Computed values

| compound | system | functional | remark | result |
|---|---|---|---|---|
| gaseous MoO(OH)2 | name: dihydroxooxomolybdenum | G0W0@ωB97X-D3(BJ)//ωB97X-D3(BJ) | not checked against measurements; a ground state's spin is unsure | BE of occupied level 7 (levels counted from the highest, degeneracies grouped) 13.1 eV; BE of occupied level 8 (levels counted from the highest, degeneracies grouped) 13.5 eV; BE of occupied level 9 (levels counted from the highest, degeneracies grouped) 13.9 eV; BE of occupied level 10 (levels counted from the highest, degeneracies grouped) 14.2 eV; BE of occupied level 11 (levels counted from the highest, degeneracies grouped) 17.1 eV; BE of occupied level 12 (levels counted from the highest, degeneracies grouped) 17.4 eV |
| amorphous In-Zn-O with In:Zn = 2:1 | O atom (bonded to 2 In and 2 Zn; 3.50 Å from the defect) at an O vacancy holding two H (charge +2; as one H on metal and a hydroxyl; the missing O was bonded to 1 In and 2 Zn; nearest metals Zn at 1.7 Å, In at 2.1 Å, Zn at 2.5 Å, In at 3.4 Å and In at 3.5 Å) | DFT (r2SCAN) | not checked against measurements; a learned potential made the glass; without the cell's charged background, about 0.2 eV higher per unit of positive charge; with the core hole its sign may differ | O 1s binding energy shift without final-state effects, relative to the O average in the defect-free film 0.32 eV; change in the atom's initial-state O 1s binding energy on introducing the defect 0.17 eV |